{"formula": "Si", "case": "complex formed by hydrogen in an interstitial position and a substitutional bismuth impurity (H_i–Bi_Si), charge 0, C3v symmetry", "xc": "RPBE at r2SCAN's lattice", "H–Si bond length at the defect (64-site supercell, single k-point) [Å]": 1.556}